{"formula": "Ge(111) surface with each topmost Ge atom bonded to one H atom", "case": "etch step H(g) → H (on the site's neighbour Ge), with the surface's Ge-Ge parted (the first reaction of H• near the Ge-Ge back bond of (*Ge)3GeH), 1.25 nm² surface cell", "xc": "rev-vdW-DF2//r2SCAN+rVV10", "remark": "not checked against measurements", "energy of the product state with respect to the non-interacting reactants [eV]": -0.90}
{"formula": "otherwise H-covered AlN(0001)", "case": "reaction C2H5* + H* → C2H6(g) (recombinative desorption) at two neighbouring top atoms (Al-C2H5 and Al-H), H on three top atoms in four, 1.00 nm² cell", "xc": "rev-vdW-DF2//r2SCAN+rVV10", "remark": "not checked against measurements", "ΔE to the non-interacting products (reaction energy) [eV]": 2.49}
{"formula": "reaction Al(CH3CH(CH2)CH3)2* → Al(CH3CH(CH2)CH3)* + CH3CH(CH2)CH3* on Al/Cu-terminated η2-CuAl(001) (axes b < c < a)", "xc": "r2SCAN+rVV10//rev-vdW-DF2", "remark": "this method puts whole depositions too far uphill", "ΔrE for separately adsorbed species [eV]": -0.04}
{"formula": "loss of a C atom from CHC(C)CHCHC* to the Al-terminated Ni2Al3(10-11) surface, leaving CHCCHCHC* + C*", "xc": "rev-vdW-DF2", "remark": "not checked against measurements", "ΔrE for separately adsorbed species [eV]": -0.79}